formula & symmetry & case & method & remark & result & expt. \\
\hline
W₂TiMoS₈ & P3m1 & neutral hydrogen in an interstitial position, 48-atom simulation cell & DFT (LDA) & - & density of states within about 0.4 eV of the Fermi energy 0.156 states/eV per atom & - \\
BaOsO3 & Pm-3m & Sb substituting for Os, 1 in 7 & hybrid DFT (HSE06) & - & total magnetization of the cell 13 μ_B; maximum spin magnetic moment on a single atom 1.221 μ_B & - \\
(1 0 1) Sc₃AuIn₂ surface & P4/mmm & 12.7 Å thick film & hybrid DFT (HSE06) & - & E_vac − EF 3.67 eV & - \\
Ti₂Ru₄PtAl₃ & R3m & neutral antisite aluminum on the titanium sublattice (next to 6 Al, 1 Pt and 7 Ru), 30-atom supercell, referenced to the pure elements & hybrid DFT (HSE06) & doubtful: it includes the strain energy of another functional's geometry & formation energy E_f 0.55 eV & - \\
SrH4N2 & I41/amd & - & rSCAN & doubtful: it includes the strain energy of another functional's geometry & enthalpy of formation -0.67 eV/atom & formation enthalpy -83.2 kcal/mol (298 K) \\
Ca₂CuGa₃Al₄ & C222 & germanium substitutional on gallium (5-fold site), on 1 of 9 sublattice sites & r2SCAN+SOC & doubtful: it includes the strain energy of another functional's geometry & energy of substitution 0.13 eV & - \\
Mg₅Rh₄Pd & P4/mmm & - & PET-OMAD-S (machine-learned potential) & - & Voigt–Reuss–Hill shear modulus 58.74 GPa; Hill Young's modulus EH 150.8 GPa; single-crystal elastic constant C11 169.2 GPa; single-crystal elastic constant C12 90.54 GPa; single-crystal elastic constant C13 88.89 GPa; single-crystal elastic constant C33 170.5 GPa & - \\
(1 0 0) Co₃Pt₄Ni surface & I4/mmm & 3.8 Å thick film & MACE-MPA-0 (machine-learned potential) & - & γ_surf 2.01 J/m2 & - \\
FeZnSn₂O₆ & R3 & neutral missing iron atom, 40-atom simulation cell & DFT (r2SCAN) & - & density of states within about 0.4 eV of the Fermi energy 0.130 states/eV per atom; degree of spin polarisation around EF -98.38 %; total magnetization of the cell 14 μ_B; maximum spin magnetic moment on a single atom 3.875 μ_B & - \\
SrLa2P & Cm & neutral P vacancy, 36-atom cell, from the pure elements & hybrid DFT (HSE06) & doubtful: it includes the strain energy of another functional's geometry & formation energy E_f 4.30 eV & - \\
Ta2Nb & I4/mmm & (100) surface, 11.5 Å film & DFT-PBEsol & - & theoretical band gap 0.00 eV & - \\
MgCu2-type PuAl₂ & - & - & GAM & - & maximum spin magnetic moment on a single atom 5.315 μ_B & - \\
SrPd2InSn & P4/nmm & (100) surface, 7.0 Å film & TASK & - & E_vac − EF 3.24 eV & - \\
KLaTi₂O₆ & C2/m & sulfur substitutional on oxygen (4-fold site), on 1 of 18 sublattice sites & SevenNet-0+D3(BJ) (machine-learned potential) & - & energy of substitution 2.50 eV & - \\
PdW₁₅ & Cmmm & middle dopant pair & DFT (r2SCAN) & - & density of states within about 0.4 eV of the Fermi energy 0.528 states/eV per atom & - \\
Zr2PtGa2 & P4/mbm & (100) surface, 16.2 Å film & DFT (LDA) & - & density of states within about 0.2 eV of the Fermi energy 0.607 states/eV per atom & - \\
HfTiSSe3 & C2/m & sheet, 1 layer & SOGGA & - & E_vac − EF 5.37 eV & - \\
Pt3TaTeSe7 & - & neutral Te-on-Pt antisite (next to 4 Se and 2 Te) in a sheet, 36-atom cell & DFT (r2SCAN) & - & vertical height h between the lowest and highest atoms 3.616 angstrom; average displacement of first-nearest-neighbor atoms away from the defect site 0.250 angstrom; largest host-atom relaxation distance 0.387 angstrom & - \\
(112̄0) La₃GeS₂ surface & P3̄m1 & 8.5 Å thick film & hybrid DFT (HSE06) & - & density of states within about 0.2 eV of the Fermi energy 0.371 states/eV per atom & - \\
(1 1 0) Ba₄PoI₄ surface & C2/m & 9.2 Å thick film & N12 & doubtful: it includes the strain energy of another functional's geometry & γ_surf 0.30 J/m2 & - \\
tetragonal YNbO₄ & - & tellurium substitutional on niobium, on 1 of 10 sublattice sites & DFT-PBEsol & - & total magnetization of the cell 1 μ_B; maximum spin magnetic moment on a single atom 0.158 μ_B & - \\
In₂GaAlO₆ & R3̄ & - & DFT (r2SCAN) & - & volume per atom 10.5 Å3/atom & - \\
FeCo₂NiSe₆ & R3 & platinum substitutional on cobalt (site 2 of 2), on 1 of 6 sublattice sites & PBEsol+DMFT & - & maximum long-time d-shell magnetic moment in the paramagnetic phase 0.701 μ_B; maximum instantaneous local moment of a d shell 1.830 μ_B & - \\
La₈AgGa₂ & C2/m & - & DFT (r2SCAN) & - & density of states within about 0.4 eV of the Fermi energy 1.050 states/eV per atom & - \\
Co2Ge3O8 & C2/m & - & hybrid DFT (HSE06) & - & volume per atom 10.4 Å3/atom & - \\
MnZn₂N₃ & Cmc2₁ & - & DFT (r2SCAN) & not the ground state & maximum spin magnetic moment on a single atom 1.768 μ_B & - \\
CaScAuTe3 & P21/m & (010) surface, 10.3 Å film & hybrid DFT (HSE06) & - & E_vac − E_VBM 4.83 eV & - \\
(1 0 0) CsNa₂TaS₄ surface & I4̄2m & 10.8 Å thick film & hybrid DFT (HSE06) & - & γ_surf 0.23 J/m2 & - \\
RuAl₆ & Cmcm & lead substitutional on aluminum (site 3 of 3), on 1 of 24 sublattice sites & hybrid DFT (HSE06) & doubtful: it includes the strain energy of another functional's geometry & energy of substitution 1.99 eV & - \\
Sr₃NiAg & P1̄ & neutral missing nickel atom, 30-atom simulation cell & DFT (r2SCAN) & - & average displacement of first-nearest-neighbor atoms away from the defect site 0.313 angstrom; largest host-atom relaxation distance 0.453 angstrom & - \\
Cd₅HgS₃Se₃ & Cm & neutral sulfur self-interstitial, 36-atom simulation cell & CAM-B3LYP & - & theoretical widest DOS gap near the Fermi level EF 4.175 eV; theoretical HOMO-LUMO energy gap ΔEHL 4.175 eV & - \\
Mg3Y3RhCuZn & P3 & Zr substituting for Y, 1 in 9 & DFT-PBEsol & - & energy of substitution 0.47 eV & - \\